Computed values

compound, space group, system, method, result
Sn2CSi(11-20) surface, P3m1, slab thickness = 5.9 Å, DFT (PBE), surface energy per unit area 0.7 J/m²
Mg6As2BiSb, Fmm2, -, DFT (PBE), density 3.794 g/cc; mean nearest-neighbour distance 2.758 Å; lattice constant a 8.845 Å; unit-cell edge length b 9.363 Å; lattice parameter c 13.24 Å; mean bond length at the Sb site for 6-fold coordination 2.865 Å
L12 Ag3In, -, "neutral vacant indium site, simulation box of 32 atoms", DFT (PBE), average outward breathing displacement of the defect's nearest neighbours -0.054 Å; maximum host-atom displacement 0.054 Å
GST-124, -, two-dimensional crystal, DFT (PBEsol), IP 4.9 eV